Calculated properties

GaAlAuCuTa$_{8}$ (No. 89); PET-MAD-S 1.6 (machine-learned potential); energy of mixing from Ta8CuAuGa2 and Ta8CuAuAl2 in the P422 structure: 6.486 meV/atom